Computed values

Se on the Br site in hexagonal CaHSBr (space group P6₃mc) (1 in 18) was studied in B3LYP, where its calculated max. energy gap near EF equals 3.063 eV, its calculated highest occupied to lowest unoccupied eigenvalue gap equals 2.045 eV and its total spin magnetic moment of the cell equals 1 μ_B.
Within hybrid DFT (HSE06), In5P3AsSb (space group Cm) is found to have a calculated max. energy gap near EF of 0.579 eV and a calculated highest occupied to lowest unoccupied eigenvalue gap of 0.579 eV.